First-principles data

## rearranged form of bare β-Si3N4(0001), one impact of a neutral 15 eV Ar atom, incident along the normal, on a line that passes 1.78 Å from N 0.8 Å below the top and 0.46 Å from Si 1.9 Å below the top, slab at 0 K
r2SCAN molecular dynamics results
remark: not checked against measurements; one trajectory, not a mean
number of the slab's bonds left broken: 0.00